DFT results

CrF$_6$O$_3$RuTc [P3c1]
functional: r2SCAN+U
ρ: 4.75 g/cm³
formation energy with respect to competing phases: -6 meV atom⁻¹

LiY2VN4 [C2], no spin
functional: r2SCAN
ρ: 4.82 g/cm³
E$_{coh}$ per atom: 5.54 eV per atom

BaCuO$_2$ [I4$_1$/amd]
functional: r2SCAN+U
ρ: 5.85 g/cm³
formation energy with respect to competing phases: -24 meV atom⁻¹

O$_3$ScY [Ibca]
functional: r2SCAN
ρ: 4.51 g/cm³
formation energy with respect to competing phases: 38 meV atom⁻¹
E$_{coh}$ per atom: 7.16 eV per atom
measured: O3ScY (perovskite, Pnma): density 4.931 g/cm³ (from unit-cell volume)

BiSe$_5$Sr$_2$Y [P$\bar{1}$]
functional: r2SCAN
ρ: 5.11 g/cm³
formation energy with respect to competing phases: 41 meV atom⁻¹
E$_{coh}$ per atom: 4.27 eV per atom

Cu3VS3 [R-3]
functional: r2SCAN+rVV10
ρ: 5.23 g/cm³
formation energy with respect to competing phases: 134 meV atom⁻¹
E$_{coh}$ per atom: 4.32 eV per atom
total DOS at the Fermi energy: 0.47 per eV per atom

GeP$_2$Sr$_5$ [P2$_1$/c]
functional: r2SCAN
ρ: 3.59 g/cm³
E$_{coh}$ per atom: 3.47 eV per atom

AsO$_4$Sc [I4$_1$/a]
functional: r2SCAN
ρ: 4.93 g/cm³
formation energy with respect to competing phases: 10 meV atom⁻¹
E$_{coh}$ per atom: 5.51 eV per atom

AuRhGe2S6 [Pc]
functional: r2SCAN+rVV10
ρ: 5.06 g/cm³
formation energy with respect to competing phases: 23 meV atom⁻¹
E$_{coh}$ per atom: 4.03 eV per atom

Bi$_2$Te$_5$W [P$\bar{1}$]
functional: r2SCAN+rVV10
ρ: 7.97 g/cm³
formation energy with respect to competing phases: 43 meV atom⁻¹
E$_{coh}$ per atom: 3.42 eV per atom
total DOS at the Fermi energy: 0.06 per eV per atom

InN$_3$NdV [Cmcm]
functional: r2SCAN
ρ: 5.55 g/cm³
formation energy with respect to competing phases: 430 meV atom⁻¹
total DOS at the Fermi energy: 0.32 per eV per atom

N$_4$Sc$_2$Sn$_3$ [R3m]
functional: r2SCAN+rVV10
ρ: 6.12 g/cm³
formation energy with respect to competing phases: 106 meV atom⁻¹
E$_{coh}$ per atom: 5.13 eV per atom
total DOS at the Fermi energy: 0.11 per eV per atom

ReSc$_2$ [Fd$\bar{3}$m]
functional: r2SCAN
ρ: 7.65 g/cm³
formation energy with respect to competing phases: 205 meV atom⁻¹
E$_{coh}$ per atom: 5.18 eV per atom
total DOS at the Fermi energy: 0.84 per eV per atom

Al$_2$B$_2$Ca$_2$Mn$_3$Ni$_3$ [P6mm]
functional: r2SCAN
ρ: 4.85 g/cm³
E$_{coh}$ per atom: 4.26 eV per atom
total DOS at the Fermi energy: 0.407 per eV per atom

Co2NbSi [Cmc21]
functional: r2SCAN
ρ: 7.85 g/cm³
formation energy with respect to competing phases: 43 meV atom⁻¹
E$_{coh}$ per atom: 5.61 eV per atom
total DOS at the Fermi energy: 0.46 per eV per atom

O$_4$STe$_4$ [P$\bar{1}$], spin polarization neglected
functional: r2SCAN+rVV10
ρ: 5.12 g/cm³
E$_{coh}$ per atom: 3.44 eV per atom

IrMnO$_6$Ti [Cmm2]
functional: r2SCAN+U
ρ: 7.11 g/cm³
formation energy with respect to competing phases: 17 meV atom⁻¹
total DOS at the Fermi energy: 0.19 per eV per atom

CCuGe [P$\bar{3}$m1]
functional: r2SCAN
ρ: 6.00 g/cm³
formation energy with respect to competing phases: 650 meV atom⁻¹
E$_{coh}$ per atom: 4.48 eV per atom
total DOS at the Fermi energy: 0.12 per eV per atom

CrF$_4$Zn [P3]
functional: r2SCAN+U
ρ: 4.42 g/cm³
formation energy with respect to competing phases: 48 meV atom⁻¹
total DOS at the Fermi energy: 0.08 per eV per atom

C$_5$Cu [P$\bar{3}$m1]
functional: r2SCAN+rVV10
ρ: 3.72 g/cm³
formation energy with respect to competing phases: 17 meV atom⁻¹
E$_{coh}$ per atom: 7.10 eV per atom
total DOS at the Fermi energy: 0.06 per eV per atom

hcp Mn [P6$_3$/mmc], spin polarization neglected
functional: r2SCAN
ρ: 8.76 g/cm³
E$_{coh}$ per atom: 2.69 eV per atom
total DOS at the Fermi energy: 1.205 per eV per atom
measured: Mn (I-43m): density 7.4 g/cm³ (293 K), cohesive energy 2.94 eV per atom (sublimation energy)

BiCaGaO$_4$ [Pbca], spin polarization neglected
functional: r2SCAN+U
ρ: 5.80 g/cm³

Nb4B [Pmmn]
functional: r2SCAN
ρ: 8.27 g/cm³
formation energy with respect to competing phases: 24 meV atom⁻¹
E$_{coh}$ per atom: 6.72 eV per atom
total DOS at the Fermi energy: 0.90 per eV per atom

CuNiRuZn$_3$ [Amm2]
functional: r2SCAN
ρ: 9.29 g/cm³
formation energy with respect to competing phases: 48 meV atom⁻¹
E$_{coh}$ per atom: 3.34 eV per atom
total DOS at the Fermi energy: 0.35 per eV per atom